Computed values

| crystal | space group | method | surface energy [J/m2] |
|---|---|---|---|
| MnCoZn2(112) surface | Immm, no. 71 | r2SCAN meta-GGA | 1.61 |
| MoZn2(10-10) surface | P6_3/mmc, no. 194 | DFT (PBEsol) | 2.07 |